Within r2SCAN, Ca$_6$ZrSe$_8$ in Fm$\bar{3}$m (-1.2% biaxial strain in the (111) plane) is found to have a cell length a of 11.72 angstrom, a ρ of 3.978 g/cm3, a mean distance to the closest neighbouring atom of 2.836 angstrom, a d$_{min}$(Zr–first shell) of 2.731 angstrom, a first-shell Zr bond distance (max.) of 2.731 angstrom and a strain component in the direction normal to (111) of 0.850 %.
Within PBEsol, Co$_5$Al$_4$Sn in P4/mmm is found to have an elastic modulus C$_{33}$ of 281.5 GPa, an elastic modulus C$_{44}$ of 100.4 GPa, a Hill-averaged Poisson ratio of 0.277, a polycrystalline longitudinal sound velocity of 6.609 km s⁻¹, a polycrystalline shear wave velocity of 3.673 km s⁻¹ and an elastic Debye temperature θ$_D$ of 532.8 K.
HfV$_3$P$_2$ in I4mm was studied in HISS, where its mean atomic volume equals 14 Å^3/atom.
Within DD-r2SCANH, beta-silicon nitride in P6$_3$/m (+2% uniaxial strain along [0001]) is found to have a calculated band gap E$_g$ of 6.5 eV. In experiments on unstrained Si3N4 (amorphous), the band gap is 5.0 eV (approximate value).
Within PBEsol, In$_5$Al$_2$As$_5$P$_2$ in R3m is found to have a bulk modulus K of 63 GPa.
AgCuTlInS$_4$ in I$\bar{4}$ (on the lattice of AgCuTlInSe4) was studied in SCAN, where its calculated band gap E$_g$ equals 0.0 eV.
Within HSE06, ordered CsBa$_{0.75}$Sr$_{0.25}$Bi in I$\bar{4}$2m is found to have a ρ of 4.723 g/cm3, a mean distance to the closest neighbouring atom of 3.610 angstrom, a cell length a of 8.512 angstrom, a cell length c of 18.12 angstrom, an average distance between Sr and its 4 nearest neighbours of 3.447 angstrom and an average distance between Ba and its 4 nearest neighbours of 3.534 angstrom.
Within LDA, stannite-type CCdTS is found to have a mean atomic volume of 20 Å^3/atom.
CaMg$_2$Al$_6$C$_6$ in P$\bar{3}$1m was studied in PBEsol, where its mean atomic volume equals 12 Å^3/atom.
BaPtGa in P$\bar{6}$m2 was studied in PBEsol, where its elastic Debye temperature θ$_D$ equals 133.8 K.
Within HSE06, C16 Zr$_2$Ni in I4/mcm (remark: without LO-TO splitting) is found to have a highest Γ-point phonon frequency of 205 cm^-1.
Within r2SCAN, Ga2AlBAs4 in R3m is found to have a cell length a of 3.865 angstrom, a cell length c of 38.11 angstrom, a ρ of 4.819 g/cm3 and a mean distance to the closest neighbouring atom of 2.308 angstrom.
Within r2SCAN, Sc$_2$HfIr$_2$ in P$\bar{3}$m1 (+0.75% uniaxial strain along [11-20]) is found to have a calculated band gap E$_g$ of 0.0 eV.
Within PET-OMat-S (machine-learned potential), CrCuTe$_4$ in P2/m (on the lattice of CrAuTe4) is found to have a lowest zone-center optical phonon frequency (negative if imaginary) of 43.40 cm^-1.
Ba$_3$TiZr$_2$O$_9$ in P$\bar{3}$m1 was studied in HSE06, where its calculated minimum direct energy gap equals 4.314 eV and its harmonic mean of the directional hole effective masses equals 1.186 m_e.
MnTiF6 in R-3 was studied in r2SCAN+rVV10, where its mean atomic volume equals 13 Å^3/atom.